First-principles data

Crystal & Symmetry & System & Theory & Highest zone-center phonon frequency of the computed cell [1/cm] & Maximum local spin moment [Bohr magnetons] \\
\hline
AcCuF6 & C2/m & at 7.5 GPa & r2SCAN & 621.6 & 1.235 \\